Computed values

[LDA on r2SCAN geometries] C (space group Fd-3m), slip by 1/2[1-10] on (111), in the shuffle set, with 2×10²⁰ free electrons per cm³ (remark: not checked against measurements): γ_usf, relaxed parallel as well as perpendicular to the slip plane = 8881 mJ/m²
[r2SCAN + harmonic transition-state theory] Si4O5N2 on (001)-oriented Si, Si dangling bond (backed by three Si, a centre of the Pb family) near the interface, 0.9 Å into the Si from interface 1, total charge 0, reaction: Si• + H2 → Si-H + H (remark: one path at one site in one model; the released atom ends up bonded, not free; the reactants have a lower arrangement; only H's modes are counted; no tunnelling; the same calculation in HSE06 missed its lab check): H/D KIE for the forward step at 125 °C = 3.9, H/D KIE for the forward step at 400 °C = 2.5
[r2SCAN+rVV10] a-Ta2O5 with a surface OH coverage of 4.7 per nm², reaction O-H* + SiMe2(NMe2)2 → O-SiMe2(NMe2)* + HNMe2 (SiMe2(NMe2)2 = bis(dimethylamino)dimethylsilane), lateral cell area: 1.27 nm² (remark: this method missed its lab check on barriers; a lower path may exist; one patch of a glass that a learned potential made; the saddle may be that of another motion; the slab has a lower form): Ea from the adsorbed state = 0.39 eV, ETS relative to the separated reactants = -1.03 eV
[CCSD(T)//PBE0-D3(BJ)] gas-phase reaction Ba(Me-amd)2 + H2O → Ba(OH)(Me-amd) + HMe-amd, Me-amd: N,N'-dimethylacetamidinato (remark: not checked against measurements; the saddle lies below the separated products; the reactants first form a complex; the barrier from the reactants' complex may be much higher): Δ‡H (one step, 298 K, from separated reactants) = -68.6 kJ mol⁻¹